DFT results

Calculations on rhombohedral lithium tantalate (LiTaO₃) in R3c, rhombohedral (LiNbO3-type structure, in shear on (0001) along [1-100], other stresses relaxed) with r²SCAN yield a separation of the tantalum–oxygen neighbours most extended by the load when sheared to 0% strain of 2.068 Å, a separation of the tantalum–oxygen neighbours most extended by the load when sheared to 1.4% strain of 2.089 Å, a separation of the tantalum–oxygen neighbours most extended by the load when sheared to 3.5% strain of 2.127 Å, a separation of the tantalum–oxygen neighbours most extended by the load when sheared to 7% strain of 2.203 Å, a separation of the tantalum–oxygen neighbours most extended by the load when sheared to 10.5% strain of 2.293 Å and a separation of the tantalum–oxygen neighbours most extended by the load when sheared to 12.2% strain of 2.348 Å.